Relaxed structures from a DFT study of these cases:
- a Si dangling bond (backed by three Si) with added S near the interface of HfO2 on Si(001)
- a Si dangling bond (backed by three Si) near the interface of HfO2 on Si(001)

They can include metastable forms and reference structures, such as a clean host or a free molecule. Learned potentials proposed many of the starting structures, and made any amorphous part.

A periodic cell (H3Hf39O90SSi104, net moment 1 μB), relaxed in r2SCAN:
237
Lattice="10.8885 0 0 0 10.8885 0 -0.3885 -0.5417 31.6355" pbc="T T T"
O 1.311 9.332 0.153
O 1.192 4.139 0.251
Si 7.618 8.359 0.379
Si 0.149 10.469 0.408
Si 5.334 10.686 0.43
Si 2.402 3.06 0.534
Si 7.425 3.163 0.729
Si 5.809 4.96 0.73
Si 10.868 5.175 0.651
Si 2.372 8.202 0.69
Si 1.23 1.3 1.676
Si 9.308 9.46 1.686
Si 6.52 1.316 1.834
Si 9.296 4.007 1.913
Si 3.96 4.087 1.932
Si 6.683 6.777 1.899
Si 3.91 9.478 1.884
Si 1.129 6.728 1.977
Si 7.999 -0.039 3.107
Si 10.716 2.585 3.141
Si 2.539 0 3.179
Si 5.271 8.105 3.233
Si 10.611 8.136 3.2
Si 5.206 2.636 3.282
Si 2.575 5.423 3.28
Si 8.044 5.45 3.291
Si 9.346 1.283 4.539
Si 1.179 3.993 4.535
Si 1.144 9.504 4.522
Si 6.655 9.497 4.531
Si 3.866 1.295 4.633
Si 6.621 4.041 4.573
Si 3.904 6.783 4.63
Si 9.371 6.786 4.656
Si 5.282 -0.062 5.921
Si 10.688 -0.056 5.925
Si 7.999 2.668 5.904
Si 10.745 5.379 5.926
Si 2.51 8.149 5.92
Si 7.976 8.148 5.948
Si 2.517 2.673 5.957
Si 5.263 5.394 5.954
Si 1.155 1.307 7.295
Si 6.635 1.309 7.288
Si 3.897 4.031 7.317
Si 9.357 4.035 7.27
Si 1.195 6.747 7.303
Si 6.623 6.775 7.297
Si 3.904 9.478 7.276
Si 9.345 9.483 7.317
Si 2.545 -0.051 8.618
Si 10.706 2.692 8.639
Si 8.002 5.407 8.618
Si 5.243 8.114 8.646
Si 7.985 -0.045 8.67
Si 5.272 2.664 8.655
Si 2.553 5.399 8.681
Si 10.703 8.099 8.652
Si 3.886 1.295 10.001
Si 9.358 1.343 9.997
Si 1.176 4.03 10.034
Si 6.638 4.067 9.985
Si 9.353 6.73 10.023
Si 3.923 6.753 10.042
Si 1.208 9.46 9.979
Si 6.595 9.472 10.017
Si -0.136 -0.032 11.282
Si 8.022 2.742 11.329
Si 7.946 8.069 11.346
Si 5.223 -0.057 11.367
Si 2.549 2.657 11.375
Si 5.268 5.367 11.385
Si 10.725 5.397 11.4
Si 2.551 8.115 11.372
Si 9.355 9.498 12.547
Si 6.579 1.421 12.6
Si 1.208 1.267 12.736
Si 3.899 4.007 12.759
Si 9.389 4.034 12.784
Si 1.231 6.741 12.757
Si 6.615 6.699 12.786
Si 3.888 9.451 12.777
Si 7.983 0.032 13.763
Si 10.696 8.192 13.917
Si -0.114 2.64 14.103
Si 5.291 2.688 14.114
Si 5.222 8.052 14.129
Si 2.571 -0.042 14.158
Si 7.989 5.333 14.17
Si 2.585 5.361 14.166
Si 6.649 9.614 15.112
Si 9.237 1.293 15.259
Si 9.349 6.878 15.301
Si 1.133 9.457 15.417
Si 4.031 1.25 15.534
Si 1.348 3.846 15.548
Si 6.618 3.999 15.602
Si 3.981 6.637 15.634
Si 8.076 8.42 16.404
Si 10.338 -0.273 16.523
Si 2.034 7.61 16.53
Si 0.224 6.226 16.615
O 0.386 4.593 16.71
Si 5.594 -0.027 16.75
Si 7.718 2.275 16.764
Si 3.021 2.851 16.897
Si 5.179 5.16 17.108
O 9.172 9.52 17.188
O 6.684 1.086 17.338
O 7.008 7.688 17.349
O 4.091 3.955 17.602
O 10.635 0.43 17.995
H 8.427 2.81 17.952
O 5.047 9.903 17.99
O 2.464 2.259 18.326
S 0.924 7.15 18.425
O 5.726 5.766 18.526
Hf 6.013 7.964 19.033
Hf 9.256 10.277 19.263
Hf 1.025 1.4 19.445
O 8.571 5.703 19.352
O 7.722 9.051 19.439
O 3.927 7.897 19.542
O 1.714 10.304 19.553
O 10.572 2.854 19.654
Hf 3.722 10 19.703
O 8.131 0.928 19.926
O 4.382 1.062 19.991
O 6.044 3.01 20.051
Hf 10.076 4.74 20.067
Hf 3.987 3.181 20.171
O 10.092 8.815 20.34
Hf 6.905 4.91 20.412
O 2.496 4.555 20.47
O 6.739 7.046 20.659
O 5.504 9.697 20.669
O 10.529 0.401 20.768
Hf 6.285 0.855 20.814
O 8.621 3.802 20.997
O 4.841 5.088 20.994
O 2.096 1.973 21.07
Hf 3.329 6.608 21.08
Hf 8.363 8.096 21.268
Hf 9.227 1.933 21.492
Hf 0.889 9.614 21.482
O 0.369 5.286 21.57
O 1.522 7.677 21.596
O 2.989 10.058 21.647
O 7.605 9.99 21.936
O 4.047 2.931 22.22
O 9.11 6.427 22.249
O 7.316 1.904 22.25
Hf 1.72 3.826 22.291
O 4.496 7.627 22.264
O -0.139 2.809 22.531
O 6.89 4.969 22.498
O 5.237 0.488 22.676
Hf 3.207 0.886 22.73
Hf 5.627 9.142 22.825
O 3.042 5.485 22.911
O 10.135 8.792 22.869
Hf 0.141 6.798 22.969
O 1.111 -0.208 23.25
Hf 5.01 4.597 23.195
O 7.399 8.032 23.256
O 9.307 0.788 23.401
O 2.102 2.288 23.713
Hf 8.606 9.828 23.799
Hf 7.837 6.051 23.984
Hf 0.275 1.518 24.109
Hf 6.697 1.532 24.148
O 0.862 5.082 24.056
O 1.616 7.776 24.324
O 5.891 3.283 24.423
O 3.322 -0.25 24.488
O 5.759 6.024 24.514
O 6.658 10.388 24.485
O 9.898 6.679 24.781
O 4.942 8.6 24.772
Hf 2.597 6.049 24.949
O 3.639 4.314 25.085
O 8.532 4.456 25.204
Hf 1.666 9.599 25.279
O 0.275 2.903 25.549
O 5.087 1.36 25.637
O 8.87 9.668 25.75
O 0.742 0.428 25.805
O 7.964 1.554 25.759
Hf 10.513 4.838 25.758
O 7.661 7.097 25.819
Hf 4.763 10.293 25.944
Hf 5.688 7.267 26.119
Hf 4.377 3.066 26.388
O 1.396 5.727 26.546
O 3.661 6.868 26.486
Hf 9.414 7.794 26.584
O 0.345 8.73 26.717
O 3.036 9.52 26.807
Hf 7.806 3.32 26.865
O 5.95 4.224 26.901
O 6.216 9.203 27.067
O 2.516 2.729 27.348
Hf 8.006 -0.113 27.357
Hf 0.489 1.856 27.377
O 9.784 3.414 27.352
O 9.881 6.016 27.497
O 9.818 0.531 27.874
O 4.501 0.316 27.976
O 7.101 1.717 28.037
Hf 2.367 6.712 28.135
O 6.13 6.744 28.118
O 8.907 8.916 28.223
O 1.435 0.251 28.559
O 3.693 5.301 28.663
Hf -0.069 9.748 28.706
O 4.748 2.965 28.768
O 7.835 4.34 28.751
Hf 5.866 4.902 28.905
Hf 3.116 9.96 28.861
Hf 10.111 4.656 29.025
O 1.622 8.494 29.008
O 0.539 3.004 29.096
O 6.929 -0.44 29.207
Hf 2.521 3.644 29.167
O 1.216 5.399 29.172
O 4.324 8.398 29.204
Hf 6.32 8.484 29.206
Hf 5.639 1.187 29.305
O 7.458 7.339 30.478
O 10.209 10.254 30.522
O 4.396 -0.07 30.633
O 2.784 2.425 30.732
O 5.339 4.864 30.806
H 7.225 2.287 30.873
O 9.783 5.128 30.912
H 2.634 6.987 31.163
O 6.053 8.991 31.55

A periodic cell (H3Hf39O90SSi104, charge +1), relaxed in HSE06:
237
Lattice="10.8885 0 0 0 10.8885 0 -0.3885 -0.5417 31.6355" pbc="T T T"
O 1.317 9.349 0.181
O 1.182 4.137 0.288
Si 7.619 8.376 0.396
Si 0.151 10.481 0.414
Si 5.342 10.698 0.443
Si 2.396 3.068 0.551
Si 5.813 4.965 0.746
Si 10.864 5.181 0.659
Si 2.373 8.217 0.709
Si 7.426 3.176 0.761
Si 1.226 1.311 1.687
Si 9.31 9.476 1.694
Si 6.519 1.326 1.851
Si 9.294 4.022 1.928
Si 3.959 4.097 1.94
Si 6.681 6.79 1.906
Si 3.912 9.494 1.895
Si 1.124 6.738 1.981
Si 8.001 -0.027 3.112
Si 10.715 2.597 3.145
Si 2.538 0.014 3.182
Si 5.269 8.117 3.236
Si 10.608 8.148 3.2
Si 5.202 2.647 3.286
Si 2.573 5.435 3.28
Si 8.041 5.466 3.294
Si 9.344 1.297 4.537
Si 1.177 4.006 4.529
Si 1.143 9.516 4.514
Si 6.654 9.509 4.527
Si 3.862 1.308 4.631
Si 6.617 4.055 4.565
Si 3.9 6.797 4.625
Si 9.368 6.8 4.653
Si 5.28 -0.051 5.913
Si 10.687 -0.044 5.915
Si 2.513 2.687 5.95
Si 7.994 2.682 5.895
Si 5.26 5.406 5.945
Si 10.743 5.392 5.917
Si 2.504 8.163 5.911
Si 7.972 8.162 5.941
Si 1.151 1.322 7.28
Si 6.632 1.323 7.272
Si 3.893 4.045 7.303
Si 9.351 4.049 7.254
Si 1.192 6.762 7.288
Si 6.619 6.787 7.282
Si 3.898 9.491 7.262
Si 9.342 9.496 7.303
Si 2.538 -0.036 8.604
Si 5.27 2.676 8.641
Si 10.702 2.706 8.623
Si 7.994 5.419 8.604
Si 5.238 8.126 8.631
Si 10.699 8.112 8.638
Si 7.98 -0.031 8.655
Si 2.547 5.414 8.666
Si 3.881 1.31 9.981
Si 9.352 1.358 9.977
Si 1.172 4.044 10.013
Si 6.634 4.078 9.968
Si 9.345 6.744 10.002
Si 3.916 6.767 10.024
Si 1.202 9.476 9.96
Si 6.591 9.483 9.994
Si 10.745 -0.016 11.272
Si 8.014 2.752 11.317
Si 7.935 8.079 11.326
Si 5.221 -0.046 11.352
Si 2.542 2.672 11.355
Si 5.264 5.381 11.372
Si 10.718 5.409 11.387
Si 2.542 8.129 11.355
Si 9.336 9.514 12.524
Si 6.573 1.432 12.584
Si 1.203 1.288 12.713
Si 3.888 4.02 12.737
Si 1.219 6.762 12.736
Si 9.377 4.046 12.767
Si 6.613 6.713 12.764
Si 3.881 9.463 12.754
Si 7.969 0.042 13.761
Si 10.68 8.207 13.907
Si 2.564 -0.022 14.134
Si -0.12 2.651 14.091
Si 5.282 2.699 14.098
Si 2.573 5.383 14.149
Si 5.22 8.067 14.109
Si 7.978 5.347 14.157
Si 6.636 9.625 15.108
Si 9.232 1.301 15.249
Si 9.325 6.901 15.29
Si 1.127 9.478 15.383
Si 4.018 1.265 15.51
Si 1.343 3.861 15.525
Si 6.608 4.012 15.585
Si 3.979 6.658 15.605
Si 2.017 7.613 16.448
Si 8.057 8.436 16.408
Si 10.331 -0.266 16.527
Si 0.21 6.24 16.582
Si 5.567 -0.014 16.738
Si 7.701 2.282 16.745
O 0.373 4.614 16.664
Si 3.004 2.858 16.88
Si 5.163 5.172 17.094
O 9.162 9.531 17.173
O 6.663 1.1 17.298
O 6.987 7.713 17.346
O 4.071 3.969 17.542
H 8.411 2.807 17.933
O 10.631 0.427 17.991
O 5.012 9.93 17.971
O 2.444 2.251 18.291
S 0.943 7.211 18.34
O 5.702 5.772 18.506
Hf 6.014 7.955 19.056
Hf 9.261 10.267 19.268
O 8.564 5.633 19.359
O 7.738 9.03 19.446
Hf 1.03 1.405 19.45
O 3.93 7.895 19.545
O 1.716 10.312 19.548
O 10.565 2.848 19.666
Hf 3.721 9.998 19.709
O 8.13 0.905 19.941
O 4.384 1.053 20.014
O 6.043 2.994 20.073
Hf 10.044 4.703 20.146
Hf 3.996 3.171 20.223
O 10.1 8.804 20.335
Hf 6.902 4.884 20.443
O 2.514 4.554 20.488
O 6.758 7.025 20.654
O 5.514 9.682 20.655
O 10.534 0.389 20.758
Hf 6.284 0.828 20.833
O 4.85 5.073 21.014
O 2.109 1.98 21.065
O 8.6 3.763 21.053
Hf 3.333 6.599 21.095
Hf 8.378 8.081 21.276
Hf 9.225 1.893 21.518
Hf 0.889 9.602 21.479
O 0.398 5.28 21.59
O 1.527 7.669 21.594
O 2.981 10.048 21.641
O 7.604 9.964 21.944
O 4.048 2.921 22.249
O 9.125 6.403 22.236
O 7.314 1.858 22.276
Hf 1.73 3.82 22.312
O 4.508 7.618 22.264
O -0.131 2.792 22.53
O 6.89 4.956 22.522
O 5.227 0.454 22.683
Hf 3.198 0.859 22.742
Hf 5.638 9.123 22.839
O 3.052 5.486 22.923
O 10.133 8.775 22.858
Hf 0.15 6.791 22.979
O 1.121 -0.215 23.246
Hf 5.012 4.595 23.223
O 7.418 8.014 23.26
O 9.333 0.761 23.399
O 2.104 2.272 23.715
Hf 8.606 9.813 23.806
Hf 7.846 6.037 24
Hf 0.282 1.507 24.115
O 0.873 5.076 24.07
Hf 6.674 1.515 24.171
O 1.612 7.767 24.33
O 3.324 -0.275 24.495
O 5.872 3.268 24.452
O 5.777 6.012 24.531
O 6.67 10.372 24.483
O 9.899 6.662 24.782
O 4.96 8.585 24.781
Hf 2.597 6.046 24.961
O 3.645 4.318 25.088
O 8.543 4.443 25.22
Hf 1.668 9.589 25.289
O 5.078 1.336 25.647
O 0.278 2.889 25.557
O 0.751 0.419 25.805
O 7.955 1.54 25.761
Hf 10.52 4.824 25.768
O 7.671 7.085 25.829
O 8.877 9.649 25.753
Hf 4.762 10.271 25.956
Hf 5.7 7.252 26.137
Hf 4.386 3.06 26.381
O 3.666 6.861 26.494
O 1.403 5.723 26.555
Hf 9.424 7.781 26.591
O 0.348 8.725 26.726
O 3.04 9.511 26.814
Hf 7.818 3.306 26.882
O 5.958 4.2 26.92
O 6.217 9.181 27.074
Hf 8.023 -0.127 27.365
Hf 0.505 1.845 27.383
O 2.531 2.721 27.352
O 9.798 3.407 27.36
O 9.895 6.003 27.501
O 9.834 0.518 27.876
O 4.515 0.291 27.984
O 7.122 1.699 28.047
Hf 2.374 6.694 28.143
O 6.135 6.728 28.135
O 8.924 8.91 28.224
O 1.444 0.237 28.564
O 3.703 5.284 28.67
Hf -0.058 9.739 28.711
O 4.758 2.945 28.787
O 7.842 4.324 28.755
Hf 5.87 4.88 28.917
Hf 3.123 9.946 28.863
Hf 10.125 4.644 29.031
O 1.634 8.481 29.009
O 0.553 2.996 29.094
O 6.941 -0.457 29.205
Hf 2.533 3.631 29.173
O 1.231 5.382 29.181
O 4.334 8.399 29.225
Hf 6.324 8.475 29.212
Hf 5.654 1.168 29.303
O 7.46 7.355 30.503
O 10.221 10.253 30.529
O 4.415 -0.061 30.649
O 2.774 2.433 30.756
O 5.351 4.848 30.821
H 7.238 2.299 30.911
O 9.791 5.121 30.917
H 2.637 7.003 31.187
O 6.061 9.004 31.582

A periodic cell (H3Hf39O90SSi104, net moment 1 μB), relaxed in HSE06:
237
Lattice="10.8885 0 0 0 10.8885 0 -0.3885 -0.5417 31.6355" pbc="T T T"
O 6.564 9.623 0.026
O 1.408 9.396 0.175
O 1.235 4.174 0.31
Si 7.688 8.417 0.414
Si 0.208 10.491 0.409
Si 5.474 10.783 0.513
Si 2.434 3.085 0.57
Si 5.88 4.979 0.747
Si 0.017 5.21 0.662
Si 2.459 8.263 0.713
Si 7.508 3.203 0.792
Si 1.266 1.333 1.699
Si 9.388 9.493 1.723
Si 6.625 1.377 1.938
Si 4.023 4.112 1.944
Si 6.738 6.817 1.906
Si 3.994 9.548 1.901
Si 9.357 4.06 1.965
Si 1.191 6.778 1.969
Si 2.599 0.046 3.192
Si 8.095 0 3.159
Si 10.775 2.629 3.171
Si 5.334 8.153 3.243
Si 10.687 8.172 3.223
Si 5.267 2.691 3.326
Si 2.636 5.468 3.275
Si 8.095 5.506 3.315
Si 1.244 4.044 4.542
Si 6.721 9.536 4.546
Si 1.212 9.55 4.535
Si 9.42 1.331 4.578
Si 6.678 4.101 4.598
Si 3.962 6.832 4.63
Si 3.917 1.343 4.65
Si 9.431 6.832 4.673
Si 5.34 -0.019 5.928
Si 10.761 -0.011 5.947
Si 8.054 2.718 5.921
Si 10.806 5.422 5.938
Si 2.574 8.197 5.929
Si 2.573 2.727 5.969
Si 5.317 5.451 5.967
Si 8.038 8.195 5.964
Si 1.216 1.362 7.307
Si 6.687 1.357 7.292
Si 3.95 4.086 7.322
Si 9.416 4.077 7.281
Si 1.253 6.803 7.304
Si 6.682 6.825 7.304
Si 3.963 9.528 7.287
Si 9.403 9.533 7.326
Si 2.603 0.009 8.629
Si 8.059 5.455 8.622
Si 8.037 0.004 8.676
Si 5.324 2.714 8.657
Si 10.758 2.728 8.66
Si 2.603 5.454 8.685
Si 5.307 8.165 8.657
Si 10.764 8.155 8.66
Si 3.936 1.36 10.012
Si 9.403 1.375 10.02
Si 1.226 4.083 10.032
Si 6.699 4.107 9.977
Si 3.978 6.805 10.039
Si 9.409 6.784 10.018
Si 1.258 9.53 9.985
Si 6.656 9.524 10.025
Si -0.088 0.013 11.335
Si 8.057 2.776 11.344
Si 5.273 -0.004 11.374
Si 2.593 2.728 11.388
Si -0.124 5.439 11.405
Si 5.339 5.42 11.375
Si 8.014 8.122 11.352
Si 2.605 8.182 11.36
Si 6.618 1.458 12.624
Si 9.413 9.517 12.608
Si 3.97 4.077 12.749
Si 1.285 6.804 12.72
Si 1.235 1.37 12.758
Si 9.405 4.083 12.786
Si 6.685 6.753 12.764
Si 3.924 9.518 12.774
Si 8.028 0.074 13.798
Si -0.131 8.162 13.987
Si 2.584 0.031 14.148
Si -0.086 2.746 14.149
Si 5.306 2.722 14.135
Si 2.664 5.474 14.118
Si 5.294 8.111 14.082
Si 8.024 5.392 14.181
Si 6.717 9.62 15.13
Si 9.275 1.348 15.288
Si 9.482 6.79 15.395
Si 1.176 9.511 15.411
Si 1.345 4.109 15.508
Si 3.99 1.326 15.555
Si 6.637 4.044 15.598
Si 4.039 6.764 15.593
Si 8.12 8.356 16.42
Si 10.334 -0.267 16.554
Si 5.575 -0.006 16.731
Si 2.482 8.1 16.702
Si 7.713 2.305 16.774
Si 0.053 5.582 16.79
Si 2.925 2.97 16.888
Si 5.172 5.206 17.089
O 9.193 9.495 17.18
O 6.66 1.118 17.278
O 6.983 7.673 17.312
O 4.05 4.029 17.528
O 10.572 0.438 18.018
H 8.38 2.803 17.99
O 10.207 4.769 17.957
S 1.265 6.917 17.986
O 5.05 9.919 17.964
O 2.345 2.336 18.281
O 5.738 5.763 18.519
Hf 5.965 7.997 19.022
Hf 9.223 10.206 19.295
O 7.71 8.961 19.409
Hf 0.987 1.377 19.452
O 3.875 7.884 19.522
O 1.646 10.279 19.513
Hf 3.651 9.981 19.671
O 8.067 0.851 19.899
O 4.312 1.038 19.936
O 10.55 2.762 19.882
Hf 9.997 4.764 19.946
O 8.537 6.129 19.867
O 5.945 2.998 20.037
Hf 3.92 3.138 20.219
O 10.081 8.721 20.304
O 2.448 4.521 20.48
Hf 6.778 4.939 20.451
O 5.453 9.695 20.603
O 8.453 3.732 20.675
O 6.482 7.121 20.741
O 10.476 0.333 20.776
Hf 6.223 0.847 20.781
O 4.771 5.043 21.036
O 2.074 1.946 21.062
Hf 3.278 6.587 21.088
Hf 8.355 7.827 21.171
Hf 9.19 1.946 21.405
O 0.293 5.248 21.496
Hf 0.824 9.548 21.465
O 1.478 7.616 21.571
O 2.908 10.055 21.601
O 7.558 9.878 21.896
O 7.277 1.895 22.195
O 4.038 2.848 22.241
Hf 1.6 3.792 22.26
O 4.359 7.644 22.283
O 9.089 6.322 22.422
O 6.848 4.925 22.493
O 5.207 0.426 22.638
O -0.268 2.804 22.584
Hf 3.168 0.841 22.723
Hf 5.65 9.064 22.736
O 10.13 8.706 22.832
O 2.992 5.415 22.907
Hf 0.111 6.73 22.973
Hf 4.968 4.514 23.218
O 7.378 7.943 23.245
O 1.047 -0.293 23.266
O 9.226 0.724 23.372
O 2.006 2.23 23.655
Hf 8.572 9.732 23.709
O 0.823 5.021 24.035
Hf 7.791 5.986 24.02
Hf 0.193 1.45 24.087
Hf 6.717 1.477 24.096
O 1.59 7.702 24.327
O 5.937 3.238 24.413
O 6.628 10.342 24.446
O 3.279 -0.286 24.474
O 5.69 5.976 24.511
O 4.941 8.552 24.74
O 9.895 6.625 24.83
Hf 2.575 5.973 24.92
O 3.624 4.226 25.072
O 8.511 4.395 25.205
Hf 1.626 9.555 25.228
O 0.224 2.832 25.539
O 5.078 1.323 25.587
O 7.954 1.5 25.742
O 8.83 9.586 25.693
O 0.716 0.379 25.79
Hf 10.475 4.772 25.754
O 7.614 7.01 25.853
Hf 4.78 10.249 25.861
Hf 5.639 7.228 26.109
Hf 4.349 2.99 26.396
O 1.372 5.619 26.515
O 3.617 6.791 26.481
Hf 9.386 7.745 26.555
O 0.318 8.692 26.709
O 3.045 9.438 26.744
Hf 7.765 3.275 26.847
O 5.906 4.177 26.898
O 6.19 9.165 27.041
Hf 7.994 -0.143 27.292
O 2.483 2.676 27.345
O 9.746 3.36 27.348
Hf 0.461 1.804 27.355
O 9.874 5.965 27.501
O 4.471 0.294 27.934
O 9.807 0.464 27.856
O 7.1 1.691 28.008
Hf 2.266 6.6 28.086
O 6.052 6.729 28.143
O 8.883 8.874 28.203
O 1.413 0.184 28.538
O 7.798 4.319 28.731
O 3.633 5.263 28.696
Hf -0.099 9.694 28.684
Hf 3.085 9.878 28.71
O 4.709 2.932 28.757
Hf 5.814 4.867 28.888
O 1.627 8.405 28.949
Hf 10.048 4.594 29.019
O 6.944 -0.451 29.146
O 0.497 2.94 29.089
Hf 2.472 3.585 29.167
O 1.16 5.318 29.167
Hf 6.377 8.482 29.188
Hf 5.618 1.143 29.263
O 4.417 8.558 29.357
O 7.504 7.395 30.52
O 10.235 10.209 30.527
O 4.608 0.125 30.78
O 2.763 2.422 30.757
O 5.393 4.83 30.817
O 9.791 5.091 30.923
H 7.337 2.299 30.961
H 2.717 7.036 31.196

A periodic cell (H3Hf39O90SSi104, charge -1), relaxed in HSE06:
237
Lattice="10.8885 0 0 0 10.8885 0 -0.3885 -0.5417 31.6355" pbc="T T T"
O 6.578 9.632 0.062
O 1.393 9.358 0.178
O 1.222 4.142 0.33
Si 7.679 8.405 0.413
Si 0.205 10.465 0.408
Si 5.498 10.798 0.542
Si 2.427 3.056 0.571
Si 5.879 4.953 0.743
Si 0.01 5.188 0.671
Si 2.462 8.241 0.712
Si 7.51 3.178 0.804
Si 1.262 1.3 1.705
Si 9.388 9.462 1.726
Si 4.024 4.078 1.942
Si 6.731 6.792 1.905
Si 3.996 9.533 1.895
Si 6.642 1.363 1.979
Si 9.352 4.036 1.977
Si 1.196 6.751 1.973
Si 2.59 0.008 3.199
Si 8.1 -0.039 3.176
Si 10.766 2.592 3.176
Si 5.319 8.121 3.242
Si 10.683 8.137 3.226
Si 5.26 2.665 3.342
Si 2.632 5.428 3.276
Si 8.08 5.476 3.322
Si 1.239 4.002 4.543
Si 1.204 9.508 4.547
Si 9.418 1.291 4.593
Si 6.668 4.068 4.614
Si 3.952 6.792 4.635
Si 6.713 9.495 4.55
Si 3.909 1.304 4.655
Si 9.422 6.796 4.674
Si 5.327 -0.065 5.931
Si 8.04 2.671 5.931
Si 10.792 5.375 5.933
Si 2.555 8.143 5.941
Si 10.751 -0.059 5.962
Si 2.56 2.679 5.975
Si 5.301 5.409 5.981
Si 8.025 8.15 5.968
Si 1.208 1.312 7.316
Si 6.671 1.305 7.302
Si 3.934 4.034 7.332
Si 9.407 4.031 7.281
Si 1.228 6.74 7.316
Si 6.67 6.779 7.313
Si 3.951 9.476 7.287
Si 9.386 9.481 7.337
Si 2.588 -0.055 8.633
Si 8.046 5.4 8.623
Si 8.012 -0.055 8.689
Si 5.301 2.653 8.668
Si 10.742 2.676 8.661
Si 2.574 5.384 8.698
Si 5.288 8.113 8.662
Si 10.734 8.089 8.672
Si 3.918 1.284 10.024
Si 9.389 1.321 10.013
Si 6.686 4.052 9.971
Si 3.948 6.75 10.032
Si 9.373 6.723 10.042
Si 1.243 9.457 9.982
Si 6.63 9.462 10.046
Si 1.206 4.004 10.059
Si -0.11 -0.06 11.314
Si 8.038 2.714 11.336
Si 5.242 -0.078 11.405
Si 2.563 2.616 11.414
Si 5.309 5.36 11.351
Si 10.744 5.377 11.416
Si 2.584 8.116 11.372
Si 7.961 8.05 11.388
Si 6.606 1.394 12.621
Si 9.395 9.459 12.592
Si 3.961 3.998 12.711
Si 1.265 6.739 12.733
Si 1.217 1.218 12.789
Si 9.379 4.016 12.781
Si 6.584 6.692 12.797
Si 3.89 9.438 12.818
Si 8.002 -0.003 13.794
Si -0.146 8.133 13.978
Si -0.109 2.633 14.106
Si 5.292 2.662 14.116
Si 7.96 5.33 14.144
Si 2.668 5.373 14.082
Si 5.187 8.024 14.189
Si 2.534 -0.133 14.253
Si 6.685 9.553 15.137
Si 9.271 1.262 15.274
Si 9.414 6.748 15.293
Si 1.338 3.98 15.408
Si 3.981 1.267 15.532
Si 6.613 3.991 15.586
Si 1.162 9.279 15.586
Si 3.861 6.654 15.712
Si 8.135 8.326 16.42
Si 0.13 5.614 16.517
Si 10.353 10.559 16.559
Si 5.579 -0.018 16.718
Si 7.729 2.271 16.744
Si 1.802 7.282 16.826
Si 2.932 2.923 16.851
Si 5.161 5.158 17.096
O 9.19 9.465 17.192
O 6.674 1.094 17.266
O 7.014 7.65 17.332
O 4.052 3.964 17.545
O 10.331 4.917 17.798
H 8.418 2.794 17.938
O 5.027 9.927 17.948
O 10.587 0.435 18.002
O 2.337 2.288 18.224
O 5.769 5.726 18.503
S 1.399 7.017 18.881
Hf 6.006 8.049 19.023
Hf 9.231 10.28 19.299
Hf 1 1.424 19.447
O 7.72 9.046 19.418
O 4.001 7.973 19.528
O 1.682 10.342 19.547
Hf 3.69 10.032 19.695
O -0.238 2.914 19.832
Hf 10.159 4.964 19.778
O 8.639 6.26 19.844
O 8.088 0.944 19.866
O 4.365 1.095 19.922
O 5.995 3.056 20.044
Hf 3.968 3.186 20.202
O 10.094 8.827 20.337
Hf 6.831 5.012 20.408
O 8.549 3.876 20.523
O 2.468 4.525 20.47
O 5.494 9.776 20.619
O 6.536 7.159 20.724
O 10.477 0.449 20.766
Hf 6.267 0.91 20.787
O 4.785 5.099 20.997
Hf 3.225 6.623 20.994
O 2.106 1.979 21.051
Hf 8.396 7.891 21.18
Hf 9.217 2.124 21.3
O 0.324 5.336 21.492
Hf 0.849 9.61 21.467
O 2.954 10.124 21.627
O 1.5 7.72 21.71
O 7.573 9.949 21.912
O 7.347 1.996 22.16
O 4.073 2.895 22.224
Hf 1.595 3.842 22.228
O 4.358 7.684 22.21
O 9.094 6.379 22.437
O 6.875 4.982 22.454
O 5.256 0.52 22.649
O -0.274 2.858 22.573
Hf 3.209 0.925 22.718
Hf 5.633 9.08 22.705
O 2.996 5.454 22.88
O 10.11 8.754 22.853
Hf 0.116 6.784 22.992
Hf 4.99 4.566 23.168
O 7.359 7.987 23.244
O 1.033 -0.26 23.273
O 9.187 0.782 23.46
O 2.002 2.282 23.632
Hf 8.563 9.782 23.72
O 0.824 5.059 24.037
Hf 7.789 6.028 24.008
Hf 0.182 1.49 24.066
Hf 6.777 1.535 24.056
O 6.002 3.292 24.341
O 1.591 7.726 24.384
O 3.28 -0.217 24.47
O 5.682 6.019 24.489
O 6.613 10.404 24.48
O 4.925 8.592 24.715
O 9.891 6.659 24.846
Hf 2.582 5.983 24.898
O 3.642 4.24 25.055
O 8.508 4.434 25.208
Hf 1.63 9.6 25.208
O 0.209 2.862 25.53
O 5.087 1.401 25.575
Hf 10.471 4.805 25.749
O 8.803 9.612 25.714
O 0.712 0.421 25.784
O 7.942 1.537 25.78
Hf 4.812 10.311 25.815
O 7.599 7.036 25.857
Hf 5.621 7.271 26.088
Hf 4.319 3.017 26.409
O 1.38 5.614 26.51
O 3.618 6.796 26.479
Hf 9.371 7.777 26.555
O 0.298 8.744 26.709
O 3.063 9.452 26.703
Hf 7.752 3.309 26.841
O 5.888 4.196 26.898
O 6.171 9.192 27.035
Hf 7.985 -0.101 27.294
Hf 0.443 1.831 27.341
O 2.458 2.7 27.349
O 9.738 3.389 27.349
O 9.882 5.997 27.508
O 4.463 0.333 27.919
O 9.802 0.486 27.865
O 7.105 1.738 28.047
Hf 2.251 6.599 28.07
O 6.02 6.756 28.135
O 8.871 8.891 28.217
O 1.412 0.197 28.526
Hf 3.075 9.888 28.641
O 7.788 4.365 28.728
O 3.619 5.279 28.707
Hf -0.105 9.71 28.668
O 4.686 2.957 28.761
Hf 5.8 4.892 28.88
O 1.632 8.41 28.924
Hf 10.035 4.614 29.016
O 6.934 -0.427 29.139
O 0.481 2.955 29.092
Hf 2.455 3.596 29.175
O 1.15 5.329 29.178
Hf 6.376 8.507 29.168
Hf 5.607 1.168 29.263
O 4.43 8.637 29.384
O 7.479 7.396 30.515
O 10.241 10.202 30.531
O 4.673 0.198 30.839
O 2.744 2.41 30.754
O 5.391 4.813 30.817
O 9.785 5.076 30.936
H 7.356 2.262 30.983
H 2.717 7.013 31.194
